Calculated properties

The (01-1) surface of CuV2O6 (P-1) was studied in r2SCAN, where its valence band maximum below the vacuum level equals 7.41 eV.